Calculated properties

| Crystal | Space group | System | Theory | Remark | Result |
|---|---|---|---|---|---|
| zinc-blende GaAs | No. 216 | Mo diffusing interstitially, path: the lowest for long-range travel, charge +2 | HSE06 | a change of spin could lower the barrier; the same calculation in r2SCAN missed its lab check | ΔVm (> 0 if the migration barrier rises under compression) 15.3 Å3; lowest slope of migration energy vs. tensile biaxial strain in the (001) plane among hop orientations -88 meV/%; dE_m/dε for in-plane biaxial strain, (001) plane (ε > 0 in tension, max. over orientations) -62 meV/%; (∂Em/∂ε)_min over orientations, uniaxial stress along [110], tension positive -47 meV/%; highest change in migration barrier per unit tensile strain over all orientations, uniaxial stress along [110] -14 meV/% |
| cubic AlAs | - | In diffusing interstitially, path: the lowest for long-range travel, charge +1 | HSE06 | a rival form or path lies close; not checked against measurements | ΔVm (> 0 if the migration barrier rises under compression) -1.7 Å3; lowest slope of migration energy vs. tensile biaxial strain in the (001) plane among hop orientations -4 meV/%; dE_m/dε for in-plane biaxial strain, (001) plane (ε > 0 in tension, max. over orientations) 33 meV/%; (∂Em/∂ε)_min over orientations, uniaxial stress along [110], tension positive -29 meV/%; highest change in migration barrier per unit tensile strain over all orientations, uniaxial stress along [110] 45 meV/% |
| zincite (ZnO) | - | diffusion of Zn-site Sc via Zn vacancies, path: the lowest for long-range travel within one plane, charge -1 | r2SCAN | a rival form or path lies close; not checked against measurements | ΔVm (> 0 if the migration barrier rises under compression) 3.3 Å3; strain derivative of the migration barrier for biaxial strain in the (001) plane (tensile positive) 43 meV/%; (∂Em/∂ε)_min over orientations, uniaxial stress along [100], tension positive 6 meV/%; highest change in migration barrier per unit tensile strain over all orientations, uniaxial stress along [100] 19 meV/% |
| zinc-blende GaSb | F-43m | Cu migration by the interstitial mechanism, path: the lowest for long-range travel, charge +1 | r2SCAN | a rival form or path lies close; not checked against measurements | ΔVm (> 0 if the migration barrier rises under compression) -4.1 Å3; lowest slope of migration energy vs. tensile biaxial strain in the (001) plane among hop orientations 13 meV/%; dE_m/dε for in-plane biaxial strain, (001) plane (ε > 0 in tension, max. over orientations) 20 meV/%; (∂Em/∂ε)_min over orientations, uniaxial stress along [110], tension positive 6 meV/%; highest change in migration barrier per unit tensile strain over all orientations, uniaxial stress along [110] 11 meV/% |
| B1 N1 | No. 216 | Ni diffusing interstitially, path: the lowest for long-range travel, charge +2 | PBEsol | a rival form or path lies close; not checked against measurements | ΔVm (> 0 if the migration barrier rises under compression) 1.8 Å3; lowest slope of migration energy vs. tensile biaxial strain in the (001) plane among hop orientations -101 meV/%; dE_m/dε for in-plane biaxial strain, (001) plane (ε > 0 in tension, max. over orientations) -52 meV/%; (∂Em/∂ε)_min over orientations, uniaxial stress along [110], tension positive -208 meV/%; highest change in migration barrier per unit tensile strain over all orientations, uniaxial stress along [110] 136 meV/% |
| cubic Sc2O3 | - | Al diffusing interstitially, path: the lowest for long-range travel, charge +3 | HSE06 | a rival form or path lies close; not checked against measurements | ΔVm (> 0 if the migration barrier rises under compression) -2.4 Å3; lowest slope of migration energy vs. tensile biaxial strain in the (001) plane among hop orientations -17 meV/%; dE_m/dε for in-plane biaxial strain, (001) plane (ε > 0 in tension, max. over orientations) 57 meV/%; (∂Em/∂ε)_min over orientations, uniaxial stress along [110], tension positive -53 meV/%; highest change in migration barrier per unit tensile strain over all orientations, uniaxial stress along [110] 89 meV/% |
| alpha-BeO | - | Ge diffusing interstitially, path: the lowest for long-range travel within one plane, charge 0 | HSE06 | a rival form or path lies close; not checked against measurements | ΔVm (> 0 if the migration barrier rises under compression) 3.6 Å3; strain derivative of the migration barrier for biaxial strain in the (001) plane (tensile positive) -312 meV/%; (∂Em/∂ε)_min over orientations, uniaxial stress along [100], tension positive -145 meV/%; highest change in migration barrier per unit tensile strain over all orientations, uniaxial stress along [100] -103 meV/% |
| argutite (GeO2) | - | diffusion of Ge-site Hf via Ge vacancies, path: the lowest for long-range travel along one line, charge -4 | PBEsol | a rival form or path lies close; not checked against measurements | ΔVm (> 0 if the migration barrier rises under compression) 0.6 Å3; strain derivative of the migration barrier for biaxial strain in the (001) plane (tensile positive) 91 meV/%; (∂Em/∂ε)_min over orientations, uniaxial stress along [100], tension positive -29 meV/%; highest change in migration barrier per unit tensile strain over all orientations, uniaxial stress along [100] 74 meV/% |
| cubic Y2O3 | Ia-3 | Sc migration by the vacancy mechanism, path: the lowest for long-range travel, on Y's site, paired with a vacancy of Y, charge -3 | PBEsol | a rival form or path lies close; not checked against measurements | ΔVm (> 0 if the migration barrier rises under compression) 10.0 Å3; lowest slope of migration energy vs. tensile biaxial strain in the (001) plane among hop orientations -188 meV/%; dE_m/dε for in-plane biaxial strain, (001) plane (ε > 0 in tension, max. over orientations) 19 meV/%; (∂Em/∂ε)_min over orientations, uniaxial stress along [110], tension positive -99 meV/%; highest change in migration barrier per unit tensile strain over all orientations, uniaxial stress along [110] 48 meV/% |
| hafnon (HfSiO4) | - | Ge diffusing interstitially, path: the lowest for long-range travel along one line, charge +4 | HSE06 | depends on the cell's size; a rival form or path lies close; not checked against measurements | ΔVm (> 0 if the migration barrier rises under compression) -1.0 Å3; strain derivative of the migration barrier for biaxial strain in the (001) plane (tensile positive) 14 meV/%; (∂Em/∂ε)_min over orientations, uniaxial stress along [100], tension positive -22 meV/%; highest change in migration barrier per unit tensile strain over all orientations, uniaxial stress along [100] 35 meV/% |
| θ-Al2O3 | No. 12 | Au diffusing interstitially, path: the lowest for long-range travel along one line, charge +1 | PBEsol | a rival form or path lies close; not checked against measurements | ΔVm (> 0 if the migration barrier rises under compression) 1.2 Å3; strain derivative of the migration barrier for biaxial strain in the (001) plane (tensile positive) -12 meV/%; strain derivative of the migration barrier for uniaxial stress along [100] (tensile strain positive) 27 meV/% |